vdW-DF2 run on wurtzite-stannite Ag₂HgS₄Sn, Bi_Sn, 1 in 4 finished: net spin magnetic moment per cell = 0.965 Bohr magnetons, maximum site-projected spin moment = 0.121 Bohr magnetons
LDA run on triclinic AlFO₄Se (space group P1̄), v_F⁰, 28-atom cell finished: net spin magnetic moment per cell = 1 Bohr magnetons
r2SCAN run on hexagonal Cd₃SSe₂ (space group P6₃mc), Cdᵢ⁰, 48-atom cell (remark: doubtful) finished: net spin magnetic moment per cell = 0.222 Bohr magnetons, maximum site-projected spin moment = 0.067 Bohr magnetons
LDA run on monoclinic indium aluminum sulfide InAlS₃ (space group C2/m), Alᵢ⁰, 30-atom cell (remark: doubtful: the moment doesn't fit the electron count, so bands are partly filled on this k-mesh) finished: net spin magnetic moment per cell = 0.820 Bohr magnetons, maximum site-projected spin moment = 0.162 Bohr magnetons
r2SCAN+D3(BJ) run on trigonal sodium titanium fluoride Na₂TiF₆ (space group P3̄1m), v_Na⁰, 27-atom cell finished: net spin magnetic moment per cell = 1 Bohr magnetons, maximum site-projected spin moment = 0.168 Bohr magnetons
PBEsol run on trigonal rubidium sodium ruthenium oxide Rb₃NaRu₂O₈ (space group P3̄m1), v_Ru⁰, 42-atom cell finished: net spin magnetic moment per cell = 16 Bohr magnetons, maximum site-projected spin moment = 1.502 Bohr magnetons
HSE06 run on orthorhombic Cs₂AuBi intermetallic (space group Cmcm), v_Bi⁰, 32-atom cell (remark: doubtful) finished: net spin magnetic moment per cell = 1 Bohr magnetons
LDA run on trigonal Ga₄In₂P₃Sb₃ (space group P3m1), v_P⁰ (next to 1 Ga and 3 In), 48-atom cell (remark: doubtful) finished: net spin magnetic moment per cell = 0.001 Bohr magnetons, maximum site-projected spin moment = 0.000 Bohr magnetons